DFT results

HSE06 hybrid DFT predicts that a substitutional gold impurity at the zirconium site (Au_Zr) in monoclinic ZrO2 (charge 0, spin 1/2, about C1 symmetry, nucleus: Zr with 7 O at 2.06 to 2.25 Å, 4.77 Å from the atom with the most spin) (remark: this charge is never the stable one; the isotropic part lacks core polarization) has an axial hyperfine parameter b of ⁹¹Zr (defined by A∥ = a + 2b) of -0.51 MHz.